AlV$_2$C MAX phase (P6$_3$/mmc, #194), dilute Cl solute by GGA-PBEsol → C-site substitutional solution enthalpy of Cl 1.45 eV, enthalpy of solution of Cl substituting for C at the solubility limit 3.46 eV, Cl_C defect relaxation volume ΔV$_{rel}$ 8.5 Å³
rhombohedral VTiC$_2$ (R$\bar{3}$m, #166), dilute Cl solute by r²SCAN → C-site substitutional solution enthalpy of Cl 0.90 eV, enthalpy of solution of Cl substituting for C at the solubility limit 2.95 eV, Cl_C defect relaxation volume ΔV$_{rel}$ 11.8 Å³
monoclinic Ta$_5$ZrC$_6$ (C2/m, #12), dilute Cl solute by r²SCAN → C-site substitutional solution enthalpy of Cl 2.11 eV, enthalpy of solution of Cl substituting for C at the solubility limit 4.42 eV, Cl_C defect relaxation volume ΔV$_{rel}$ 12.1 Å³
tetragonal Ta$_3$ZrC$_4$ (I4/mmm, #139), dilute Cl solute by r²SCAN → C-site substitutional solution enthalpy of Cl 1.71 eV, enthalpy of solution of Cl substituting for C at the solubility limit 4.02 eV, Cl_C defect relaxation volume ΔV$_{rel}$ 12.5 Å³
rhombohedral ZrHf$_3$C$_2$ (R$\bar{3}$m, #166), dilute Cl solute by r²SCAN → C-site substitutional solution enthalpy of Cl -0.58 eV, enthalpy of solution of Cl substituting for C at the solubility limit 2.65 eV, Cl_C defect relaxation volume ΔV$_{rel}$ 6.1 Å³